First-principles data

Li3VO4 (space group I-42m) | r2SCAN+U | formation energy -2.5 eV per atom
Cu2NiReTe4 (space group Fmm2) | r2SCAN+rVV10 | formation energy 0.1 eV per atom
delafossite AgInO2 (space group R-3m) | HSE06 | formation energy -1.1 eV per atom
CuIn2VSe4 (space group C2) | r2SCAN+rVV10 | formation energy -0.5 eV per atom
Al3TiN4 (space group Pmn21) | r2SCAN | formation energy -1.5 eV per atom
Ca8LaPt6 (space group R-3) | r2SCAN+rVV10 | formation energy -0.9 eV per atom
chalcopyrite ZnSnP2 | r2SCAN+rVV10 | formation energy -0.3 eV per atom [experiment: formation enthalpy -86.6 kJ/mol]
pyrochlore Sr2Bi2O7 | r2SCAN | formation energy -1.8 eV per atom
Cu4CoI5 (space group P1) | r2SCAN | formation energy -0.1 eV per atom
KPt4Zn2 (space group P4/mmm) | r2SCAN | formation energy -0.3 eV per atom
GaZrF7 (space group Cmme) | r2SCAN | formation energy -3.5 eV per atom
MnGa (space group Pnma) | r2SCAN | formation energy -0.2 eV per atom
SrWO4 (space group P21/c) | r2SCAN | formation energy -2.8 eV per atom [experiment: SrWO4 (I41/a): formation enthalpy -393 kcal/mol (298 K)]
Zr4InN (space group P2/m) | r2SCAN | formation energy -0.8 eV per atom
Sc3Ni (space group Pnma) | r2SCAN | formation energy -0.3 eV per atom
CaGd7Al7SiO24 (space group P1) | r2SCAN | formation energy -3.5 eV per atom
ZrTaC (space group C2/m) | r2SCAN | formation energy -0.7 eV per atom
NiSe (space group Cmcm) | r2SCAN | formation energy -0.2 eV per atom [experiment: NiSe (phase not stated): formation enthalpy -14.1 kcal/mol (298 K)]
BaSr2La2YTe6 (space group P-4m2) | r2SCAN+rVV10 | formation energy -1.8 eV per atom
NaGeO(OH)3 (space group R-3) | r2SCAN+rVV10 | formation energy -1.5 eV per atom
AlHfSbO6 (space group P42nm) | r2SCAN | formation energy -2.8 eV per atom
CsTi2W5Si14N28 (space group Pm) | r2SCAN | formation energy -1.2 eV per atom
ordered PtAs0.5P1.5 (space group R-3) | r2SCAN+rVV10 | formation energy -0.7 eV per atom
Na2PtAu3 (space group R-3m) | r2SCAN | formation energy -0.4 eV per atom
Cs18Ti4O17 (space group P-1) | r2SCAN | formation energy -2.1 eV per atom
AgPd7O12 (space group P2/m) | r2SCAN | formation energy -0.5 eV per atom
Y16AlSi11 (space group P-4) | r2SCAN | formation energy -0.8 eV per atom
Cu3Nb7O19 (space group P63/m) | r2SCAN | formation energy -2.5 eV per atom
Ca2Pd2Sb (space group Fdd2) | r2SCAN | formation energy -0.9 eV per atom
PdCd2In (space group P63/mmc) | r2SCAN | formation energy -0.3 eV per atom
NiGa15AlSn7O40 (space group P1) | r2SCANh | formation energy -1.9 eV per atom
rutile MoO2 (space group P42/mnm) | r2SCAN+U | formation energy -2.1 eV per atom [experiment: formation enthalpy -130 kcal/mol (tetragonal, TiO2 type, 298 K)]